First-principles data

TiZrSrBaO6 in No. 47 by PBEsol+U (remark: doubtful: it includes the strain energy of another functional's geometry) → E_mix (ref. Ba2ZrTiO6 and Sr2ZrTiO6, both P4/mmm) 2.206 meV atom⁻¹